Formula  System  Theory  Remark  Result
hydroxyl-covered monoclinic ZrO2(-111) with a bridging OH density of 4.5 × 10¹⁴ cm⁻²  Hf atom (in C7H11HfN; bonded to N and 5 C, and to 2 O of the surface) of the adsorbed product of the step O-H* + O-Hf(C5H5)(NMe2)2* → (O)2Hf(C5H5)(NMe2)* + HNMe2 (earlier: HfCp(NMe2)3 binds at O-H and loses NMe2 as HNMe2), areal coverage of 0.75 per square nanometer  HSE06 ΔSCF on r²SCAN+rVV10 geometries  not checked against measurements; the product may have lower forms; less sure for a transition metal in a compound  hafnium 4f7/2 binding energy minus that of hafnium bonded to 3 nitrogen and 5 carbon atoms in gaseous HfCp(NMe2)3 0.06 eV
fluorinated monoclinic HfO2(001) with 7.6 × 10¹⁴ bridging F atoms/cm²  surface Hf atom (bonded to 4 O and 2 F; 1.1 Å below the surface's top heavy atom; one of 4 alike)  HSE06 ΔSCF on r²SCAN+rVV10 geometries  its lab check passed, but had no case like this; one of several forms of this termination; the surface is metastable, as it has a lower form; less sure for a transition metal in a compound  XPS chemical shift of Hf 4f7/2 from the substrate component 0.18 eV
amorphous SiO2 with a surface OH density of 4.1 nm⁻²  Hf atom (in a molecule with no bond to the surface; bonded to O and 11 C) of intact adsorbed Hf(MeCp)2Me(OMe), areal coverage of 0.69 per square nanometer  PBEsol ΔSCF on r²SCAN+rVV10 geometries  not checked against measurements; one small patch, and a learned potential made the glass; the surface is metastable, as it has a lower form; less sure for a transition metal in a compound  core-level Hf 4f7/2 binding-energy shift (relative to Hf bonded to O and 11 C in gaseous Hf(MeCp)2Me(OMe)) 0.46 eV
0.5 ML O(3-fold hollow)/Mo(110)-(2×1)  Hf atom (bonded to 4 O, and to 2 O of the surface) of intact adsorbed Hf(OMe)4, areal coverage of 0.89 per square nanometer  r²SCAN ΔSCF on r²SCAN+rVV10 geometries  not checked against measurements; less sure for a transition metal in a compound  core-level Hf 4f7/2 binding-energy shift (relative to Hf bonded to 4 O in gaseous Hf(OMe)4, after adding the adsorbate-free surface's work function) -0.17 eV; initial-state part of the Hf 4f7/2 shift (relative to Hf bonded to 4 O in gaseous Hf(OMe)4, after adding the adsorbate-free surface's work function) 1.72 eV; final-state (screening) part of the Hf 4f7/2 shift (relative to Hf bonded to 4 O in gaseous Hf(OMe)4, after adding the adsorbate-free surface's work function) -1.89 eV
NH2/NH-terminated β-Si3N4(0001) with 6.0 NH2 nm⁻² and 6.0 NH nm⁻²  Hf atom (in C2H11AlHfN3; bonded to 3 N, and to 4 N of the surface) of the adsorbed product of the step Hf-N-H* + AlMe3 → Hf-N-AlMe2* + CH4 (earlier: HfCl4 binds at N-H and loses Cl as HCl, then NH3 replaces the grafted group's Cl with NH2, releasing HCl (three times)), areal coverage of 0.67 per square nanometer  PBEsol ΔSCF on r²SCAN+rVV10 geometries  not checked against measurements; the product may have lower forms; less sure for a transition metal in a compound  Hf 4f7/2 XPS peak shift in binding energy, referenced to Hf with 4 bonded Cl neighbours in HfCl4 vapour -5.11 eV
O(2×2)/Ru(0001) surface with hcp-site O at 1/4 ML coverage  Hf atom (in Cl3Hf; bonded to 3 Cl, and to O and Ru of the surface) of the adsorbed product of the step HfCl4 → HfCl3* + Cl*, areal coverage of 0.99 per square nanometer  PBEsol ΔSCF on r²SCAN+rVV10 geometries  not checked against measurements; the product may have lower forms; less sure for a transition metal in a compound  Hf 4f7/2 CLS relative to Hf coordinated to 4 Cl in an isolated HfCl4 molecule, with the pre-adsorption surface work function added -3.19 eV
AlN(10-10), with one F on each top Al and one H on each top N  Hf atom (bonded to 4 Cl, and to 2 F of the surface) of intact adsorbed HfCl4, areal coverage of 1.08 per square nanometer  HSE06 ΔSCF on r²SCAN+rVV10 geometries  not checked against measurements; less sure for a transition metal in a compound  Hf 4f7/2 XPS peak shift in binding energy, referenced to Hf with 4 bonded Cl neighbours in HfCl4 vapour -1.16 eV
bare (101) surface of anatase TiO2  Hf atom (in C6H18HfN3; bonded to 3 N, and to 3 O of the surface) of the adsorbed product of the step Hf(NMe2)4 → Hf(NMe2)3* + NMe2*, areal coverage of 0.86 per square nanometer  PBEsol ΔSCF on r²SCAN+rVV10 geometries  not checked against measurements; the product may have lower forms; less sure for a transition metal in a compound  XPS chemical shift of Hf 4f7/2 with respect to Hf bonded to 4 N in TDMAHf vapor 1.47 eV